- hydroxylated α-Al2O3(0001) surface with 15.3 bridging OH groups per nm², band of the O-H stretch of weakly hydrogen-bonded OH bonded to two Al (mixed with the O-H stretch of hydrogen-bonded OH bonded to two Al; one mode per cell) at the reacting site after the step O-H* + SiMe3Cl → O-SiMe3* + HCl, A_cell = 1.4 nm²: r²SCAN+rVV10 (remark: such values missed their lab check in r2SCAN+rVV10; the product may have lower forms) harmonic frequency ω 3846 cm-1, harmonic band position after H → D exchange 2799 cm-1
- a-InGaZnO (In:Ga:Zn = 1:3:6), Zn atom (bonded to 4 O; 2.60 Å from the defect) at an O vacancy holding two H (charge +2; as one H on metal and a hydroxyl; the missing O was bonded to 1 Ga and 3 Zn; nearest metals Ga at 1.7 Å, Zn at 2.0 Å, Zn at 2.1 Å, Zn at 2.4 Å and Ga at 3.3 Å): LAK on r²SCAN geometries (remark: such values missed their lab check; a learned potential made the glass; includes a lasting rearrangement of the glass) ⁶⁷Zn quadrupolar coupling constant C_Q 17.6 MHz
- titanium silicon carbide in P6_3/mmc, W dopant on a Si site (W_Si): PBEsol on r²SCAN geometries (remark: not checked against measurements) solution energy of W relative to bulk W and bulk Si 2.49 eV
- individual Ni atom on a free-standing 1H-WSe2 membrane with a single-atom W vacancy: rev-vdW-DF2 on r²SCAN+rVV10 geometries (remark: not checked against measurements; the saddle is unconfirmed; assumes that the spin changes freely; leaving the opening costs more) Ea for penetration of the sheet from above, from the landing site 0.40 eV, activation energy for passing through the sheet from below, starting from the landing site 0.40 eV
- O interstitial in 2:1:3 (In:Ga:Zn) amorphous In-Ga-Zn oxide, at a site where it rests at charge 0 as a peroxide ion, with O bonded to Ga at 1.91 Å, In at 2.38 Å, and O bonded to Zn at 2.01 Å, Zn at 2.02 Å, Zn at 2.15 Å: HSE06 (relaxed in HSE06) (remark: a learned potential made the glass; not checked against measurements, and a related check on crystals missed; one site in one model; includes a lasting rearrangement of the glass) (0/−) defect level below the bottom of the conduction band 0.27 eV, (−/2−) defect level below the bottom of the conduction band 1.32 eV, (0/2−) defect level above the top of the valence band 1.38 eV, (0/−) defect level above the top of the valence band 1.91 eV, (−/2−) defect level above the top of the valence band 0.86 eV
- the reaction BHF* → BF* + H* on Ir(111): optB88-vdW//rev-vdW-DF2 (remark: the same calculation in rev-vdW-DF2 missed its lab check; the saddle is mainly another motion than the bond's breaking) ETS − EIS, with the adsorbed reactant as initial state 0.08 eV
- palladium silicide in P-62m, single Pd self-diffusion hop by the vacancy mechanism, Pd(3f) → Pd(3g), d = 2.82 Å, Δr = (-0.34, 0, 0.5) in fractional coordinates: r²SCAN + a wind-force scattering model (remark: this method missed its lab check; the crystal distorts easily, so it may depend on the cell; its sign is often wrong in transition metals) electron-wind coefficient K = Z*_wind ρ for current along the jump (negative for a push along the electron flow) -198 micro-ohm cm, product of resistivity and wind effective charge number, K, current along the c axis (negative if the atom is pushed with the electrons) -133 micro-ohm cm, electron wind force coefficient K, ρZ*_wind, for I ⊥ c axis (negative if the atom is driven along the electron flow) -239 micro-ohm cm
- TiO2 (rutile), (100) film strained 25% of the way to the lattice of RuO2, space group Pnnm, the ideal rutile cell's axes: LDA (remark: not checked against measurements; functionals disagree on whether it's polar; undoped rutile TiO2 comes out much too soft) ionic polarization calculated from formal charges 0.0 μC cm⁻²
- H interstitial in 1:2:1 (In:Ga:Zn) amorphous In-Ga-Zn oxide, 171-atom supercell, sample 3: HSE06 (remark: a learned potential made the glass; the activation energy is too high, to judge by measurements) activation energy for long-range migration out of the deepest trap site, charge +1 1.41 eV
- gaseous CF3CHF, name: 1,2,2,2-tetrafluoroethyl radical: ωB97X-D3(BJ) zero-point energy correction 0.855 eV, lowest harmonic frequency 84 cm-1, highest harmonic frequency 3246 cm-1
- amorphous TiO2 surface with an OH density of 4.1 nm⁻², tricarbonyl(trimethylenemethane)ruthenium adsorbed on a full inhibitor layer of pyridine (bound by pyridine + H* → C5H6N*; 1.4 per nm²), slab cell with a surface area of 1.46 nm²: r²SCAN+rVV10 (remark: one patch of a glass that a learned potential made; the reference layer relaxed to a lower form) closest approach of the molecule's H to any surface O atom 2.42 Å, precursor Ru height relative to the top of the undisturbed layer (highest heavy atom) 0.8 Å, net Bader charge of the adsorbed molecule -0.01 e
- gallium arsenide, vacancy on the Ga sublattice (V_Ga), most stable configuration of each charge state: HSE06 charge-state -1 relaxation volume, Fermi level pinned to the valence band edge -11.7 Å3, relaxation volume in charge state -1 with the Fermi level at the conduction band minimum -30.4 Å3, (dE_f/dε_∥)_min over orientations, (001) biaxial strain, tension positive, q = -1, EF = E_VBM 31 meV/%, biaxial strain coefficient of the defect formation energy ((001) plane, tensile positive), highest value over all orientations, charge state -1, Fermi energy at the valence-band edge 75 meV/%, strain derivative of the defect formation energy for uniaxial stress along [110] (tensile strain positive), charge state -1, EF at the VBM, minimum over defect orientations -10 meV/%, max ∂E_form/∂ε for [110] uniaxial stress, tension positive, maximum taken over orientations, charge state q = -1, εF = VBM 40 meV/%
- decomposition of adsorbed TaNF3 to adsorbed TaNF2 and adsorbed F on the nitrogen-terminated (10-11) face of ε-TaN: harmonic transition-state theory on RPBE//rev-vdW-DF2 log10 k_fwd (s⁻¹) at 200 °C 10.5, log10 k_fwd (s⁻¹) at 300 °C 10.9, log10 k_fwd (s⁻¹) at 400 °C 11.2, log10 kb (s⁻¹ per site, unit coverages) at 300 °C 4.7
- 3C-silicon carbide, B dopant on a C site neighboring a P dopant on a Si site (B_C–P_Si), most stable configuration of each charge state: r2SCAN (remark: not checked against measurements) P_min (q = 0), lowest principal value of the elastic dipole tensor Pij (P > 0 for expansion) 3.5 eV, intermediate eigenvalue of the elastic dipole tensor in charge state 0 (positive for lattice expansion) 3.5 eV, highest principal component of the elastic dipole tensor, P_max (charge state 0, positive for expansion of the host) 3.8 eV
- amorphous SiO2 surface with an OH density of 4.1 nm⁻², reaction O-H* + Ru(EtCp)2 → O-Ru(EtCp)* + EtCpH (Ru(EtCp)2 = bis(ethylcyclopentadienyl)ruthenium) at a full inhibitor layer of butanoic acid (bound by nPrCOOH + OH* → C4H7O2* + H2O; 3.4 per nm²), less one molecule per cell,, slab cell with a surface area of 1.45 nm²: ωB97M-V//r²SCAN+rVV10 (remark: not checked against measurements; one patch of a glass that a learned potential made; the separated products may be too high; the slab has a lower form) overall reaction energy, separated reactants to separated products 1.69 eV
- gaseous IrI3, name: iridium triiodide: PBE0-D3(BJ)//ωB97X-D3(BJ) (remark: not checked against measurements; includes a large, rough spin-orbit shift; a ground state's spin is unsure) ionisation energy (vertical) 8.12 eV